Simulation summary

1. fluorinated monoclinic ZrO2(-111), with 18.0 F per nm², surface Zr atom (bonded to 3 F and 4 O; 2.7 Å below the surface's top heavy atom; one of 3 alike): r2SCAN+rVV10 (remark: the surface is metastable, as it has a lower form) length of the shortest zirconium–fluorine bond 2.02 Å, largest bond length d(Zr–F) 2.20 Å, length of the shortest zirconium–oxygen bond 2.07 Å, largest bond length d(Zr–O) 2.14 Å